formula & space group & case & method & remark & result \\
\hline
Hf2SnSe6 & C2/m & +5.4% shear strain between [010] and [100] & r²SCAN+rVV10 & - & strain-induced change in total energy 5.231 meV atom⁻¹; shear stress τ 1.178 GPa \\
orthorhombic Ta$_{4}$ReWMnV & Pmm2, no. 25 & - & HSE & - & near-Fermi-level density of states (DOS, window half-width ≈ 0.4 eV) 0.528 states/eV per atom \\
orthorhombic ordered Nb$_{3}$In$_{0.25}$Al$_{0.75}$ & Pmmm, no. 47 & -0.75% [010] uniaxial strain & vdW-DF-C09 & - & near-Fermi-level density of states (DOS, window half-width ≈ 0.4 eV) 1.222 states/eV per atom \\
trigonal nickel diselenide & P$\bar{3}$m1, no. 164 & - & LDA & doubtful: it includes the strain energy of another functional's geometry & ΔE relative to the pyrite structure -11.71 meV atom⁻¹ \\
trigonal BaHfN$_{2}$O$_{8}$ & P$\bar{3}$, no. 147 & - & HSE & - & mass per unit volume 5.261 g/cm³; ⟨d$_{NN}$⟩ 1.535 Å; lattice parameter a 4.708 Å; unit-cell edge length c 7.759 Å; avg. NN distance at the Ba site (12 neighbors) 2.946 Å \\
trigonal ordered AlP$_{0.5}$As$_{0.25}$Sb$_{0.25}$ & P3m1, no. 156 & - & optPBE-vdW & - & Debye characteristic temperature from elastic data 398.1 K \\
tetragonal Sc$_{3}$Ni$_{2}$Zn & P4/mmm, no. 123 & - & GGA-PBEsol & - & mass per unit volume 5.446 g/cm³; ⟨d$_{NN}$⟩ 2.731 Å; lattice parameter a 3.180 Å; unit-cell edge length c 9.578 Å; avg. NN distance at the Ni site (8 neighbors) 2.715 Å \\
orthorhombic AuTaS$_{3}$ & Cmcm, no. 63 & pressurized to 8 GPa & r²SCAN & - & volume 17 Å^3/atom \\